- HfTiSnS6, sheet: HSE06 (remark: doubtful) E$_{vac}$ − E$_{CBM}$ 5.59 eV